Computed values

r2SCAN meta-GGA gives a substitutional Fe impurity at the Os site (Fe_Os) in K2OsBr6 [I4/m, no. 87] (substitution level 1/4) a DOS near EF (about ±0.4 eV) of 0.285 states/eV per atom, an electron spin polarization in an energy window around EF of -98.64 %, a total spin moment ms of the cell of 12 μ_B and a maximum spin magnetic moment on a single atom of 3.997 μ_B. rVV10 predicts that a substitutional Sb impurity at the S site (Sb_S) (site 2 of 5) in Hf2Sn2S5Se3 [Pm, no. 6] (substitution level 1/10) has a ΔE_sub of 3.06 eV. SCAN gives KCO2H [Cmcm, no. 63] a calculated direct band gap of 4.792 eV. r²SCAN+SOC gives the (100) surface of Pt8Sb [I4/mmm] (8.4 Å film) a vacuum work function of 5.20 eV. rigid-ion Morse (force field) gives Mg2ZrO4 [C2/m, no. 12] an atomic volume of 12.6 Å³/atom. PET-OMAD-S (machine-learned potential) gives Ca2Cd2P3 [C2/m, no. 12] a Debye temperature ΘD from the average sound velocity of 334.8 K. PET-MAD-S 1.6 (machine-learned potential) gives BaAg2Ga3 [P6/mmm, no. 191] a C44 of 25.50 GPa, a polycrystalline Poisson's ratio ν (Hill average) of 0.306, an aggregate compressional wave velocity VP of 3.589 km/s, a transverse wave speed cT in a polycrystalline solid of 1.898 km/s and a Debye temperature ΘD from the average sound velocity of 227.1 K. MACE-MPA-0 (machine-learned potential) predicts that the (11-20) surface of HfTiV2N4 [R3m] (6.0 Å film) has a surface energy σ of 1.97 J m-2. PBEsol+D3(BJ) predicts that the Al2BAs3(010) surface [Imm2, no. 44] (11.4 Å slab) has an E_vac − E_CBM of 4.08 eV. HSE12s predicts that a (100)-cut slab of HfTi2Al2 (thickness ≈ 7 Å, indices referred to the ordered cell, Mg substituted for the outermost Al) has a calculated bandgap energy of 0.00 eV. r²SCAN+rVV10 gives a substitutional Ge impurity at the Si site (Ge_Si) in CaLaGaSi [Amm2, no. 38] (substitution level 1/7) a ΔE_sub of -0.34 eV. HSE06 hybrid DFT predicts that CuInSTe [Cc, no. 9] has a unit-cell edge length a of 8.341 Å, a unit-cell parameter b of 8.343 Å, a cell length c of 7.245 Å, a crystal density of 5.463 g/cc, a nearest-neighbor distance averaged over all atoms of 2.450 Å and a conventional-cell β of 125.4 °. r²SCAN+SOC gives a neutral Pt antisite on the Sc site (Pt_Sc) in ScPt5P [P4/mmm, no. 123] (28-atom supercell, elemental reference states) (remark: doubtful: it includes the strain energy of another functional's geometry) a formation enthalpy of 5.34 eV. SCAN+rVV10 gives a substitutional In impurity at the Mg site (In_Mg) in Mg3Pt3Al2 [P6_3/mcm, no. 193] (substitution level 1/12) a DOS near EF (about ±0.4 eV) of 0.331 states/eV per atom. DFT (PBEsol) predicts that BaSrNiO4 [Cmcm, no. 63] has an E_form of -2.00 eV/atom. r²SCAN+SOC predicts that the chalcopyrite BeGeN2(110) surface (4.4 Å slab) has an E_vac − E_CBM of 4.38 eV. rVV10 gives NpSe3 [P21/m] a calculated bandgap energy of 0.00 eV. r²SCAN+SOC predicts that the (001) surface of Nb2WMo8 [C2/m] (13.6 Å film) (remark: doubtful: it includes the strain energy of another functional's geometry) has a surface energy σ of 3.33 J m-2. BLYP predicts that TiRuSi [Pnma, no. 62] has a DOS near EF (about ±0.4 eV) of 0.580 states/eV per atom. r2SCAN meta-GGA predicts that the (10-10) surface of HfZr2Ru3 [P-3m1] (3.9 Å film) has a DOS near EF (about ±0.2 eV) of 0.924 states/eV per atom. PBEsol+SOC predicts that Fe [P6/mmm] (remark: doubtful) has a DOS near EF (about ±0.4 eV) of 1.214 states/eV per atom, a maximum spin magnetic moment on a single atom of 1.312 μ_B and a largest magnitude of the atomic orbital moment μL of 0.031 μ_B. When Fe (fcc, Fm-3m) is measured, the ordered moment is 0.7 μB (for Fe, metastable fcc phase). SevenNet-0+D3(BJ) (machine-learned potential) gives a free-standing 2D crystal of ordered GaSe0.5S0.5 [R3m, no. 160] (number of layers: 3) a cleavage energy Ecl of 0.30 J m-2. HSE06 hybrid DFT predicts that the (001) surface of Mg8Ga [I4/mmm] (6.6 Å film) has a calculated bandgap energy of 0.00 eV. HISS predicts that the (101) surface of Ta2Ge [I4/mcm] (4.0 Å film) has a vacuum work function of 4.37 eV.